crystal  case  theory  remark  result
gaseous Ga(NCO)3⁻  doublet, anion of: tris(isocyanato)gallium  ωB97X-D3(BJ)  -  Ga-N distance (center to ligand) 1.919 Å; N-Ga-N angle 105 degrees
gaseous Ga(NMe2)3  name: tris(dimethylamido)gallium  ωB97X-D3(BJ)  -  Ga-N distance (center to ligand) 1.824 Å; N-Ga-N angle 120 degrees
first transition state in the aqueous cleavage of the Ga-N bond of [Ga(OH)3-NH2]⁻ (a cluster model of GaN in an alkali) by H2O2 (keeping its O-O bond)  3 further explicit waters, etchant at 1 mol/L, a path on which the metal first binds the new group; at this point: Ga-O forms  B3LYP-D4/C-PCM  -  Ga-N distance (bond to the leaving group) 2.038 Å; magnitude of the imaginary frequency 88 cm-1; Ga-O distance (forming bond) 2.998 Å; angle between the forming bond and the bond to the leaving group 175 degrees
gaseous Ga(NH3)⁻  triplet, in loosely held pieces, anion of: amminegallium  ωB97X-D3(BJ)  -  Ga-N distance 3.284 Å
gaseous Ga(NCO)2  name: bis(isocyanato)gallium  ωB97X-D3(BJ)  -  Ga-N distance (center to ligand) 1.847 Å; N-Ga-N angle 113 degrees
transition state in the aqueous cleavage of the Ga-N bond of Ga(OH)2(H2O)-NH2 (a cluster model of GaN) by OH⁻  3 further explicit waters, etchant at 1 mol/L, hydrolysis; at this point: Ga-N breaks  B3LYP-D4/C-PCM  -  Ga-N distance (bond to the leaving group) 2.915 Å; magnitude of the imaginary frequency 48 cm-1
TS2 for cleavage of the Ga–N bond of the GaN model cluster Ga(OH)2(H2O)-NH2 by HBr in water  3 further explicit waters, etchant at 1 mol/L, its parts already together, a path on which the metal first binds the new group; at this point: Ga-N breaks  B3LYP-D4/C-PCM  -  Ga-N distance (bond to the leaving group) 3.027 Å; magnitude of the imaginary frequency 144 cm-1
intermediate in the aqueous cleavage of the Ga-N bond of [Ga(OH)3-NH2]⁻ (a cluster model of GaN in an alkali) by F⁻  3 further explicit waters, etchant at 1 mol/L, a path on which the metal first binds the new group; at this point: with the bond whole and a new group other than water on the metal  B3LYP-D4/C-PCM  continuum solvation is poor at so high a charge  Ga-N distance (bond to the leaving group) 2.125 Å; Ga-F distance (new bond) 1.956 Å; angle between the new bond and the bond to the leaving group 176 degrees
gaseous Ga(NMe3)⁺  singlet, cation of: (trimethylamine)gallium  ωB97X-D3(BJ)  -  Ga-N distance 2.161 Å
second transition state in the aqueous cleavage of the Ga-N bond of Ga(OH)2(H2O)-NHGa(OH)2(H2O) (a cluster model of GaN) by two HF  3 further explicit waters, etchant at 1 mol/L, its parts already together, a path on which the metal first binds the new group; at this point: Ga-F forms  B3LYP-D4/C-PCM  -  Ga-N distance (bond to the leaving group) 1.974 Å; magnitude of the imaginary frequency 142 cm-1; Ga-F distance (forming bond) 2.591 Å; angle between the forming bond and the bond to the leaving group 170 degrees
TS2 for cleavage of the Ga–N bond of the GaN model cluster Ga(OH)2(H2O)-NHGa(OH)2(H2O) by H2SO4 in water  3 further explicit waters, etchant at 1 mol/L, its parts already together, a path on which the metal first binds the new group; at this point: Ga-N breaks  B3LYP-D4/C-PCM  -  Ga-N distance (bond to the leaving group) 3.109 Å; magnitude of the imaginary frequency 87 cm-1
TS2 for cleavage of the Ga–N bond of the GaN model cluster GaCl2(H2O)-NH2 by HCl in water  3 further explicit waters, etchant at 1 mol/L, its parts already together, a path on which the metal first binds the new group; at this point: Ga-N breaks and H transfer  B3LYP-D4/C-PCM  -  Ga-N distance (bond to the leaving group) 2.838 Å; magnitude of the imaginary frequency 155 cm-1
Ga-N scission intermediate (GaN model cluster: Ga(OH)2(H2O)-NHGa(OH)2(H2O), etchant: Cl⁻, solvent: water)  3 further explicit waters, etchant at 1 mol/L, a path on which the metal first binds the new group; at this point: with the bond whole and a new group other than water on the metal  B3LYP-D4/C-PCM  -  Ga-N distance (bond to the leaving group) 1.969 Å; Ga-Cl distance (new bond) 2.238 Å; angle between the new bond and the bond to the leaving group 106 degrees
gaseous Ga(acnac)  acnac: 4-methylamino-3-penten-2-onato  PBE0-D3(BJ)  -  Ga-N distance (centre to ligand) 2.095 Å; Ga-O distance (centre to ligand) 1.982 Å; intrinsic atomic orbital charge on the central Ga 0.32 e; Bader charge on the central Ga 0.67 e
TS2 for cleavage of the Ga–N bond of the GaN model cluster Ga(OH)2(H2O)-NHGa(OH)2(H2O) by H3PO4 in water  3 further explicit waters, etchant at 1 mol/L, a path on which the metal first binds the new group; at this point: Ga-N breaks and H transfer  B3LYP-D4/C-PCM  -  Ga-N distance (bond to the leaving group) 3.117 Å; magnitude of the imaginary frequency 75 cm-1
the first transition state in the aqueous cleavage of the Ga-N bond of GaCl2(H2O)-NH2 (a cluster model of GaN) by HBr  3 further explicit waters, etchant at 1 mol/L, its parts already together, a path on which the metal first binds the new group; at this point: Ga-Br forms  B3LYP-D4/C-PCM  -  Ga-N distance (bond to the leaving group) 1.987 Å; magnitude of the imaginary frequency 51 cm-1; Ga-Br distance (forming bond) 2.886 Å; angle between the forming bond and the bond to the leaving group 82 degrees